Crystal & System & Functional & Remark & Interfacial density of contacts between film Ti and electrode Ti atoms [per nm²] & Shortest contact length between film Ti and electrode Ti atoms [angstrom] & Mean interatomic distance for film–electrode Ti···Ti contacts [angstrom] \\
\hline
shorted capacitor of tetragonal (P4mm) BaTiO3 (001) on SrO-ended SrRuO3(001) and under TiN(001) & 17 cation planes thick, ending in TiO2, cubic perovskite SrRuO3 and rock-salt TiN strained to fit the film, abrupt single-domain model, polarized away from the top interface, reached by spontaneous reversal from the opposite polarity, at the interface that the polarization points away from & r2SCAN+rVV10 & not checked against measurements; the top electrode is strained by up to 6.1% & 25.4 & 2.91 & 2.95 \\